First-principles data

Within HSE06 at r2SCAN's lattice, substitutional S on the As site paired with substitutional Zn on the Ga site (SAs–ZnGa) in CuAu-I ordered As2GaIn (ordered model with (001) planes alternately In and Ga (mostly random in practice), defect charge 0, symmetry Cs) is found to have a bond length S-Ga (at the defect, 64-site cell, one k-point) of 2.462 Å.